baddeleyite-type hafnia, In(Hf)-Lu(Hf) pair, spin magnetic moments of 1 and 0 μB in charge states -1 and -2, respectively, metastable in charge state -2
functional: DFT (r2SCAN)
remark: one charge is never the lowest (negative U); the pair isn't bound at some charges; such energies were too low in their lab check
vertical emission energy if radiative (electron capture at charge -1): 3.50 eV